Computed values

GaAuLa4 (space group P21/m) was studied in r2SCAN, where its field gradient Vzz (Au) equals 28.5 ×10²¹ V/m², its field gradient's asymmetry (Au) equals 0.18, its quadrupole coupling size (Au) equals 377 MHz and its highest NQR line (Au) equals 190 MHz.
Within r2SCAN, Ba4AuN (space group Cmcm) is found to have a field gradient Vzz (Au) of 10.1 ×10²¹ V/m², a field gradient's asymmetry (Au) of 0.53, a quadrupole coupling size (Au) of 133 MHz and a highest NQR line (Au) of 69.7 MHz.
Within r2SCAN, In2AuSr2 (space group C2/m) is found to have a field gradient Vzz (Au) of 17.3 ×10²¹ V/m², a field gradient's asymmetry (Au) of 0.33, a quadrupole coupling size (Au) of 229 MHz and a highest NQR line (Au) of 116 MHz.
Within r2SCAN+rVV10, Ba3Au2Bi2 (space group C2/m) is found to have a field gradient Vzz (Au) of 37.2 ×10²¹ V/m², a field gradient's asymmetry (Au) of 0.12, a quadrupole coupling size (Au) of 492 MHz and a highest NQR line (Au) of 247 MHz.
Within r2SCAN, Cm3Os2O10 (space group P-1) is found to have a field gradient Vzz (Os) of -16.1 ×10²¹ V/m², a field gradient's asymmetry (Os) of 1, a quadrupole coupling size (Os) of 335 MHz and a highest NQR line (Os) of 193 MHz.
Within r2SCAN, IrRhRuTa (space group Pmmm) is found to have a field gradient Vzz (Ta) of 2.80 ×10²¹ V/m², a field gradient's asymmetry (Ta) of 1, a field gradient Vzz (Ru) of -1.01 ×10²¹ V/m² and a field gradient's asymmetry (Ru) of 0.95.
Ga4AuNiY2 (space group Amm2) was studied in r2SCAN, where its field gradient Vzz (Au) equals 11.5 ×10²¹ V/m² and its field gradient's asymmetry (Au) equals 0.15.
Within r2SCAN, Sr3Ir2Ga4 (space group C2/m) is found to have a field gradient Vzz (Ir) of -8.65 ×10²¹ V/m², a field gradient's asymmetry (Ir) of 0.92, a quadrupole coupling size (Ir) of 171 MHz and a highest NQR line (Ir) of 96.7 MHz.
Within r2SCAN, Al3IrZr3Si2 (space group P-62m) is found to have a field gradient Vzz (Ir) of -0.90 ×10²¹ V/m² and a field gradient's asymmetry (Ir) of 0.00.
Am4Pd3Au (space group Pmm2) was studied in r2SCAN, where its field gradient Vzz (Au) equals 18.5 ×10²¹ V/m², its field gradient's asymmetry (Au) equals 0.08, its quadrupole coupling size (Au) equals 245 MHz and its highest NQR line (Au) equals 123 MHz.
Within r2SCAN, LaIrP (space group I41md) is found to have a field gradient Vzz (Ir) of 43.8 ×10²¹ V/m² and a field gradient's asymmetry (Ir) of 0.20.
Within r2SCAN, Nb4AuSnC2 (space group P-6m2) is found to have a field gradient Vzz (C) of -0.01 ×10²¹ V/m².